Simulation summary

With DFT-r2SCAN, we obtain for CsFe4Te4 [Cmmm] a shear modulus of 11 GPa and a Young's modulus of 27 GPa.
With r2SCAN+rVV10, we obtain for WTaHfSb [Cmcm, #63] a shear modulus of 65 GPa and a Young's modulus of 175 GPa.